Within rev-vdW-DF2, the reaction MoOCl4* → MoOCl3* + Cl* on Si-terminated tetragonal MoSi2(112) precovered with 7.3 H per nm² (1.24 nm² cell) (remark: this method missed its lab check on clean surfaces' barriers; the layer rearranges into a higher form than its reference, and a lower one may exist; the saddle has no imaginary mode on a rigid slab; the surface itself rearranges) is found to have an activation barrier from the adsorbed reactant of 0.29 eV.
Within RPBE//rev-vdW-DF2, the surface decomposition Al(CH<sub>2</sub>CHCH<sub>2</sub>)* → Al* + CH<sub>2</sub>CHCH<sub>2</sub>* on Ni<sub>2</sub>Al<sub>3</sub>(10-11) terminated by aluminum is found to have an activation barrier from the adsorbed reactant of 0.74 eV.
Within rev-vdW-DF2, the elementary step cyclo[CH(O)CHCHCH<sub>2</sub>CHCH]* → cyclo[CH(O)CHCHCHCHCH]* + H* on the Rh(100) surface (remark: this method missed its lab check) is found to have an activation barrier from the adsorbed reactant of 0.50 eV.
Within rev-vdW-DF2, the reaction Co(iPr-dad)2* → Co(CH3CH(CH3)NCHCNCH(CH3)CH3)(iPr-dad)* + H* on Si-terminated CoSi2(111) precovered with 6.1 Co per nm² (1.49 nm² cell, iPr-dad: 1,4-diisopropyl-1,4-diazabutadiene) (remark: this method missed its lab check on clean surfaces' barriers) is found to have an activation barrier from the adsorbed reactant of 0.06 eV and an energy of the transition state relative to the gas-phase reactant of -3.44 eV.
the dissociation of adsorbed RuCl<sub>2</sub> into adsorbed RuCl and Cl on the Al/Ru-terminated RuAl(110) surface was studied in RPBE//rev-vdW-DF2 (remark: the barrier may be too low, as DFT didn't follow the whole path), where its activation barrier from the adsorbed reactant equals 0.39 eV.
Within r2SCAN+rVV10//rev-vdW-DF2, SiH<sub>3</sub>N(CH<sub>3</sub>)<sub>2</sub>* dissociation to N(CH<sub>3</sub>)<sub>2</sub>* and SiH<sub>3</sub>* on the Si-terminated Mo<sub>3</sub>Si(110) surface at a precoverage of 8.9 Cl nm⁻² (1.35 nm² cell) (remark: the same calculation in rev-vdW-DF2 missed its lab check on clean surfaces' barriers; the surface itself rearranges; the layer rearranges into a higher form than its reference, and a lower one may exist) is found to have an activation barrier from the adsorbed reactant of 3.22 eV and an energy of the transition state relative to the gas-phase reactant of 2.70 eV.
the dissociation of adsorbed CH<sub>2</sub>CO into adsorbed CH<sub>2</sub>C and O on Ni/Si-terminated NiSi(010) (b < a < c setting) was studied in optB88-vdW//rev-vdW-DF2 (remark: the same calculation in rev-vdW-DF2 missed its lab check), where its activation barrier from the adsorbed reactant equals 1.46 eV and its energy of the transition state relative to the gas-phase reactant equals -1.06 eV.
MoNBr<sub>3</sub>* decomposition to MoNBr<sub>2</sub>* + Br* over Mo/N-terminated β-Mo<sub>2</sub>N(001) was studied in r2SCAN+rVV10//rev-vdW-DF2 (remark: the same calculation in rev-vdW-DF2 missed its lab check), where its activation barrier from the adsorbed reactant equals 0.03 eV.